[r2SCAN molecular dynamics] GaSb (space group F-43m), primary Sb recoil, primary knock-on atom with 4 bonds to Ga, given 13.1 eV of kinetic energy along [1 0.08 0.09], 55° from head-on with a bonded neighbor, aimed 1.6 Å wide of the Ga atom 4.8 Å ahead, one 144-atom simulation at 0 K: distance of the struck atom from its site (at 866.12 fs) = 2.26 Å, distance of the struck atom from its site (at 1293.57 fs) = 2.23 Å, distance of the struck atom from its site (at 1938.57 fs) = 2.32 Å
[r2SCAN molecular dynamics] WSe2, primary Se recoil, 2H polytype, coordinated by 3 W, 150-atom supercell, T = 0 K, r2SCAN+rVV10 lattice parameters, recoil direction about 3° from [000-1] and 128° from the direction to a bonded neighbor, impact parameter 0.2 Å with the W atom 4.9 Å ahead, single trajectory at a recoil energy of 46.9 eV: distance of the struck atom from its site (at 696.85 fs) = 0.12 Å, distance of the struck atom from its site (at 1039.26 fs) = 0.34 Å, distance of the struck atom from its site (at 1562.83 fs) = 0.10 Å